With optB88-vdW//rev-vdW-DF2, we obtain for SiHI3 on Co/Si-terminated CoSi2(110) (remark: the same calculation in rev-vdW-DF2 missed its lab check; some starts fell apart, so it may be short-lived) an adsorption energy (negative values indicate binding) of -1.15 eV and a ΔE_f (vs. HI(g), SiH4(g), H2(g)) of -3.22 eV.
With r2SCAN on r2SCAN+rVV10 geometries, we obtain for a surface Hf atom (bonded to 6 O, and to O of the adsorbate; 1.6 Å below the adsorbate-free surface's top heavy atom; one of 2 alike) beside intact adsorbed SO2 on hydroxylated (-111) surface of monoclinic HfO2 with 2.3 terminal and 2.3 bridging OH groups per nm² (at a coverage of 0.76/nm²) a Bader charge on Hf in the ground state of 2.67 e, a Hf Bader charge (core-hole state, incl. hole charge) of 2.82 e and a peak-to-peak variation of the initial-state hafnium 4f7/2 shift among like atoms of 0.11 eV.
Calculations on Y_Al-V_N in AlN (charge -2, spin 1/2, about Cs symmetry, nucleus: N with 4 Al at 1.84 to 1.97 Å, 3.73 Å from the atom with the most spin, mean of 2 alike) with DD-PBE0 on HSE06 geometries yield a ¹⁴N isotropic hyperfine coupling constant of 2.92 MHz, a ¹⁴N anisotropic hyperfine constant b (A∥ = a + 2b) of 0.58 MHz, a ¹⁴N NQCC of -0.28 MHz and a site spin magnetisation (Voronoi-cell integration) of 0.009 electrons.
Calculations on B_Mg-Ti_Mg in MgO (defect charge +1, C1 point symmetry) with RPBE at r2SCAN's lattice yield an average distance between the defect B atom and 3 neighboring O atoms of 1.418 Å.
Calculations on interstitial H near the interface of HfO2 on GaN(0001) (5.1 Å into the GaN from interface 2, the N face, (000-1), of GaN against HfO2, bonded to 1 N at charge +1, bonded to 3 Ga at charge -1) with HISS (remark: one site in one model; the same calculation in HSE06 missed its lab check) yield an effective electron correlation energy, U_eff, of the defect in charge state 0 of -2.65 eV.
Calculations on the reaction Ga-O-H* + Ti(OMe)4 → Ga-O-Ti(OMe)3* + MeOH (next cycle's ligand exchange; following O-H* + GaMe3 → O-GaMe2* + CH4 and then O-GaMe2* + H2O → O-GaMe(OH)* + CH4 and then O-GaMe(OH)* + H2O → O-Ga(OH)2* + CH4; the grafted Ga is bonded to one O and one OH of the surface) on low-cristobalite SiO2(101) carrying 4.9 single (Q³) SiOH groups per 100 Å² (1.63 nm² supercell) with r2SCAN+rVV10 (remark: other bonds change too; the reference surface relaxed to a lower form; the starting fragment isn't quite the equation's) yield a change in zero-point energy from the adsorbed initial state to the transition state of 0.02 eV.
Calculations on V_Si-H_i in 3C-SiC (F-43m, #216) (most favourable atomic arrangement for each defect charge) with HSE06 hybrid DFT (remark: the spin is unsure; not checked against measurements) yield a defect relaxation volume for q = 0 of 4.1 Å^3, a minimum dE_f/dε over defect orientations for biaxial tensile strain in the (001) plane, charge state 0 of -92 meV/%, a maximum dE_f/dε over defect orientations for biaxial tensile strain in the (001) plane, charge state 0 of -71 meV/%, a dE_f/dε for uniaxial stress ∥ [110] (ε > 0 in tension, q = 0, min. over orientations) of -49 meV/% and a strain derivative of the defect formation energy for uniaxial stress along [110] (tensile strain positive), charge state 0, maximum over defect orientations of -29 meV/%.
Calculations on In on Ge's site next to N on Ge's site in diamond-cubic Ge (Fd-3m) (at the measured lattice, charge 0, atom: Ge with 1 N at 2.06 Å and 3 Ge at 2.48 to 2.52 Å, 2.1 Å from the defect) with r2SCAN meta-GGA yield a ground-state Bader charge of Ge of 0.40 e and a change in Ge Bader charge relative to the perfect crystal of 0.40 e.
With PBEsol on HSE06 geometries, we obtain for Si on Ga's site next to a vacancy of As in zinc-blende GaAs (F-43m) (charge +1, spin 1/2, about Cs symmetry, nucleus: Ga with 3 As at 2.49 to 2.59 Å, 3.73 Å from the atom with the most spin, mean of 2 alike) (remark: this charge is never the stable one) a site spin magnetisation (Voronoi-cell integration) of 0.046 electrons.
With PBE0-D3(BJ)//ωB97X-D3(BJ), we obtain for gaseous Sn(hmds)(OH) (name: (bis(trimethylsilyl)amido)(hydroxo)tin) (remark: not checked against measurements) an IE_v of 8.17 eV, an adiabatic ionization energy (AIE) of 7.60 eV, an electron affinity (vertical) of 0.47 eV, an electron affinity E(optimized neutral) − E(optimized anion) of 0.91 eV and a first VDE of the corresponding monoanion of 1.32 eV.
Calculations on Mn_Hf in zircon-type HfSiO4 (charge -1, spin 2, about C2v symmetry, nucleus: Si with 4 O at 1.61 to 1.63 Å, 2.85 Å from the atom with the most spin) with PBEsol on HSE06 geometries yield a site spin magnetisation (Voronoi-cell integration) of 0.002 electrons.
With HSE06-D3(BJ)//r2SCAN+rVV10, we obtain for the reaction N-H* + N-Ti(NMe2)3* → (N)2Ti(NMe2)2* + HNMe2 (later ligand exchange; following N-H* + Ti(NMe2)4 → N-Ti(NMe2)3* + HNMe2; the grafted Ti is bonded to one NH of the surface) on β-Si3N4(0001) with 6.0 NH2 and 6.0 NH per nm² (1.50 nm² cell) (remark: not checked against measurements) a reaction energy, separated-product limit, at the best site found of 0.49 eV.